We ran PBEsol+D3(BJ) on Be3HgS4 in P-43m, #215 and found that its harmonic mean of the directional hole effective masses is 0.561 m_0, its G_VRH is 38.73 GPa, its Hill-averaged Young's modulus is 101.7 GPa, its elastic stiffness c11 is 129.7 GPa and its elastic stiffness c12 is 71.00 GPa.
When C2H6Zn in P21/c, #14 is calculated with LDA (remark: doubtful), the harmonic mean of the directional hole effective masses is 1.936 m_0.
When C4H6N2Se2Ge in Pmmn, #59 is calculated with rVV10 (remark: doubtful: it relaxed to a cell whose proportions differ from the given one's by over 8%), the harmonic mean of the directional hole effective masses is 1.340 m_0, the G_VRH is 5.33 GPa, the Hill-averaged Young's modulus is 13.76 GPa and the Poisson's ratio (Voigt–Reuss–Hill average) is 0.291.
We ran mBJ on KAgTlAlS4 in I-4, #82 and found that its harmonic mean of the directional hole effective masses is 1.833 m_0.
We ran r2SCAN on MgY2SiN4 in I-42m, #121 and found that its harmonic mean of the directional hole effective masses is 1.555 m_0, its G_VRH is 35.74 GPa, its Hill-averaged Young's modulus is 98.10 GPa, its elastic stiffness c11 is 188.5 GPa and its elastic stiffness c12 is 95.71 GPa.
When massicot (PbO) (+3.6% biaxial strain parallel to (100)) is calculated with rev-vdW-DF2, the harmonic mean of the directional hole effective masses is 2.162 m_0 and the mean in-plane stress (negative in compression) is 2.684 GPa.
When Ga5Al3TeSe7 in P3m1, #156 (under an applied pressure of 1.5 GPa) is calculated with rev-vdW-DF2, the harmonic mean of the directional hole effective masses is 0.270 m_0.
When Zr4Pt4SnGeSi2 in Pm (+2.4% uniaxial strain along [001]) is calculated with r2SCAN, the harmonic mean of the directional hole effective masses is 0.428 m_0, the strain energy per atom is 6.449 meV/atom and the σ (uniaxial, tension positive) is 4.319 GPa.
When CuV2O6 in P-1, #2 is calculated with r2SCAN (remark: doubtful), the harmonic mean of the directional hole effective masses is 4.198 m_0.
When Ca2SiS4 in P21/m, #11 is calculated with GLLB-SC, the harmonic mean of the directional hole effective masses is 0.855 m_0.
We ran PBEsol on Mg3Zn5S6Se2 in P3m1, #156 (at the lattice parameters of Cd3Zn5S6Se2) and found that its harmonic mean of the directional hole effective masses is 0.439 m_0.
We ran r²SCAN+D3(BJ)-ATM on C24H20Si in P-421c, #114 and found that its harmonic mean of the directional hole effective masses is 2.738 m_0.
We ran r2SCAN on V4Co5Sb5 in I-4, #82 (+2% biaxial strain parallel to (100)) (remark: doubtful) and found that its harmonic mean of the directional hole effective masses is 2.431 m_0.
When GaVO4 in C2/m, #12 is calculated with r2SCAN, the harmonic mean of the directional hole effective masses is 2.140 m_0.
When C22H25Br2NO2S2Pb in P-1, #2 is calculated with optB88-vdW, the harmonic mean of the directional hole effective masses is 3.980 m_0.
When K2Ge2Br4ICl in Pm, #6 is calculated with r2SCAN (remark: doubtful), the harmonic mean of the directional hole effective masses is 1.520 m_0.
We ran r2SCAN on Ga7N2P5 in I-4m2, #119 (uniaxial [001] strain of +1.5%) and found that its harmonic mean of the directional hole effective masses is 0.217 m_0, its strain energy per atom is 1.423 meV/atom and its σ (uniaxial, tension positive) is 1.759 GPa.
We ran r²SCAN+D3(BJ) on C2INO in P-1, #2 and found that its harmonic mean of the directional hole effective masses is 1.748 m_0.
When CdHg2Zn2S5 in R3m (at 2 GPa) is calculated with PBEsol, the harmonic mean of the directional hole effective masses is 0.175 m_0.
When C10H8N2S2 in P21/c, #14 (under an applied pressure of 4 GPa) is calculated with r²SCAN+D3(BJ)-ATM, the harmonic mean of the directional hole effective masses is 1.191 m_0.
When Ca2TaN3 in C2/m, #12 is calculated with PBEsol, the harmonic mean of the directional hole effective masses is 0.515 m_0.
When MnBi2S4 in C2/m, #12 (spin-polarized, FM) is calculated with r2SCAN, the harmonic mean of the directional hole effective masses is 0.579 m_0 and the maximum atom-resolved spin moment is 4.420 μ_B.
When La2ZnPtO6 in R-3 is calculated with r2SCAN, the harmonic mean of the directional hole effective masses is 1.947 m_0 and the relative total energy (P21/c phase taken as zero) is 13.31 meV/atom.
We ran r2SCAN on NaIn3As2Se2 in P-4m2 (on the lattice of CuIn3As2Se2) and found that its harmonic mean of the directional hole effective masses is 0.290 m_0.
When Cs2Mg2KTlTe4 in Cm, #8 (+3% [100]/[010] shear strain) is calculated with N12, the harmonic mean of the directional hole effective masses is 0.750 m_0.
We ran rVV10 on C20H16 in P-1, #2 (under an applied pressure of 4.5 GPa) (remark: doubtful: the cell isn't fully relaxed) and found that its harmonic mean of the directional hole effective masses is 2.131 m_0.
We ran PBEsol on Cs2PbCl4 in C2/m, #12 and found that its harmonic mean of the directional hole effective masses is 1.992 m_0, its G_VRH is 8.83 GPa, its Hill-averaged Young's modulus is 22.67 GPa, its Poisson's ratio (Voigt–Reuss–Hill average) is 0.283 and its polycrystalline longitudinal sound velocity is 2.609 km/s.
When Cd2SO4 in P2/c, #13 is calculated with LDA+U, the harmonic mean of the directional hole effective masses is 0.500 m_0.
We ran WC on Na2SrSe2 in P-3m1 (+2% biaxial strain in the (11-20) plane) and found that its harmonic mean of the directional hole effective masses is 0.602 m_0.
When Rb2SeI6 in Fm-3m, #225 is calculated with HSEsol (remark: doubtful), the harmonic mean of the directional hole effective masses is 0.723 m_0.
We ran PBEsol on GeO2 in Pbca, #61 (at the lattice parameters of TiO2) and found that its harmonic mean of the directional hole effective masses is 3.273 m_0 and its median optical transition energy is 8.295 eV.
We ran r2SCAN on C22H24S2 in P-1, #2 (remark: doubtful) and found that its harmonic mean of the directional hole effective masses is 4.182 m_0.